[optB88-vdW//rev-vdW-DF2] the reaction CH3NHC* → CH3NC* + H* on W(110) (remark: the same calculation in rev-vdW-DF2 missed its lab check): forward activation barrier from the adsorbed reactant = 1.14 eV
[optB88-vdW//rev-vdW-DF2] the reaction cyclo[CH2CH2CH2CHCHCH]* → chd* + H* on Mo/N-terminated β-Mo2N(001), chd: 1,3-cyclohexadiene (remark: the same calculation in rev-vdW-DF2 missed its lab check): forward activation barrier from the adsorbed reactant = 0.41 eV
[optB88-vdW//rev-vdW-DF2] splitting of CHCHC* into co-products CHC* and CH* on the (110) face of molybdenum (remark: the same calculation in rev-vdW-DF2 missed its lab check): forward activation barrier from the adsorbed reactant = 0.40 eV
[RPBE//rev-vdW-DF2] the reaction H2O2* → 2 OH* on Rh(111) precovered with 6.0 CH3C per nm², 1.01 nm² cell: forward activation barrier from the adsorbed reactant = 0.20 eV, E_a of the reverse step, with the products adsorbed apart as the reference = 2.34 eV
[r2SCAN+rVV10//rev-vdW-DF2] the reaction SiCl2* → SiCl* + Cl* on Si-terminated MnP-type RhSi(011) (axes b < a < c) (remark: the same calculation in rev-vdW-DF2 missed its lab check): forward activation barrier from the adsorbed reactant = 0.32 eV, transition-state energy relative to the gas-phase reactant = -2.79 eV
[optB88-vdW//rev-vdW-DF2] reaction Ru(dmbd)(CO)3* → Ru(CO)3* + dmbd* on Ru(0001) precovered with 3.8 NH per nm², 1.59 nm² cell, dmbd: 2,3-dimethylbutadiene (remark: the same calculation in rev-vdW-DF2 missed its lab check on clean surfaces' barriers; a lower path may have been missed; only an estimate, as no saddle converged): forward activation barrier from the adsorbed reactant = 1.77 eV, transition-state energy relative to the gas-phase reactant = -1.22 eV
[RPBE//rev-vdW-DF2] reaction Al(EtCp)(CH3)2* → Al(CH3)2* + (EtCp)* on Al-terminated RuAl(100): forward activation barrier from the adsorbed reactant = 0.46 eV, transition-state energy relative to the gas-phase reactant = 0.24 eV
[RPBE//rev-vdW-DF2] SiHCl3(ads) → SiCl3(ads) + H(ads) on MoSi2(112) (tetragonal, Si termination, O precoverage 12.1 nm⁻²), 1.24 nm² of surface per periodic cell (remark: the surface itself rearranges; the layer has a lower arrangement that the search missed; may include a further rebuilding of the surface; only an estimate, as no saddle converged; the reactant is unbound in this method, so this means little): forward activation barrier from the adsorbed reactant = 1.34 eV
[RPBE//rev-vdW-DF2] the reaction AlI3* → AlI2* + I* on Cu(111) (remark: it probably has a faster way to split): forward activation barrier from the adsorbed reactant = 0.10 eV, transition-state energy relative to the gas-phase reactant = -0.85 eV
[rev-vdW-DF2] the reaction cyclo[CH(Si)CHCHCHCH]* → (Cp)* + Si* on Si-terminated TaSi2(10-12) (remark: this method missed its lab check): forward activation barrier from the adsorbed reactant = 1.03 eV
[RPBE//rev-vdW-DF2] decomposition of chemisorbed or physisorbed CH3CH(CH2)NC(CH3)NCH(CH3)CH3 to surface-bound CH3CH(CH)NC(CH3)NCH(CH3)CH3 and H on Al/Co-terminated CoAl(110) (remark: the program warned about an electronic state): forward activation barrier from the adsorbed reactant = 0.43 eV
[r2SCAN+rVV10//rev-vdW-DF2] the reaction AlH2(CH3)* → AlH(CH3)* + H* on Al-terminated γ-TiAl(110) (remark: the same calculation in rev-vdW-DF2 missed its lab check; the slab's lower magnetic state isn't used): forward activation barrier from the adsorbed reactant = 0.00 eV, transition-state energy relative to the gas-phase reactant = -2.29 eV